compound & space group & system & theory & result \\
\hline
Ca2Pt3O8 & R-3m & temperature: 300 & r²SCAN & lattice thermal conductivity along the most conductive direction at 300 K (BTE, r2SCAN) 32.43 W/m·K; Tr(κ$_{L}$)/3 of the isotopically pure material at 300 K (BTE, r2SCAN functional) 27.27 W/m·K; r2SCAN BTE 4ph share of heat-carrying phonon scattering at T = 300 K 3.0 %; phonon mean free path at which the normalized cumulative κ$_{L}$ reaches 0.5 (BTE with r2SCAN, T = 300 K) 116.5 nm; κ$_{L}$ along a at 300 K (BTE, r2SCAN) 32.43 W/m·K; BTE-calculated b-direction phonon thermal conductivity κ$_{ph}$ at 300 K in r2SCAN 32.43 W/m·K \\
full-Heusler SnPd$_{2}$Sc & - & - & phonons alone in PBEsol, at 300 K & electron mean free path at 300 K 3.5 nm \\
trigonal Ag$_{2}$Hf$_{4}$ScB$_{8}$ & No. 156 & - & phonons alone in r²SCAN, at 300 K & r2SCAN electron mean free path at 300 K 12.1 nm \\
Fe2AlGe2 & P3m1 & - & r²SCAN+rVV10 & atomic volume 14 A^3/atom \\
orthorhombic GaZnAg$_{2}$ & No. 25 & - & r²SCAN+rVV10 & unscreened plasma frequency along a 8.04 eV; unscreened plasma frequency along b 8.17 eV; c-axis plasma energy ħω_p 7.60 eV; maximum directional plasma frequency ω$_{p}$,max 8.17 eV \\
Zr3B2C2 & R-3m & - & r²SCAN & phonon-limited resistivity at 300 K along the most conductive direction (r2SCAN) 12.50 μΩ cm; resistivity ratio of the least conductive to the most conductive direction at the r2SCAN level 1.10; phonon-limited resistivity at 77 K from the Ziman formula (r2SCAN) 0.67 μΩ cm; temperature coefficient of the phonon-limited resistivity at 300 K in r2SCAN 0.516 % per K; r2SCAN Drude scattering time τ at 300 K 23.3 fs; r2SCAN plasma frequency 3.97 eV \\
cinnabar mercury telluride & No. 152 & temperature: 600, bands: hse06, carriers: holes, doping: 19 & phonons at Γ and the response to a field (r²SCAN) & static dielectric constant used in AMSET 28.9; effective polar optical phonon energy ħω_po 9 meV \\
Pt2GeP2S & Pc & temperature: 300 & HSE & HSE06 κ$_{ph}$(300 K) along the crystallographic c axis from the Peierls–Boltzmann equation 46.42 W/m·K \\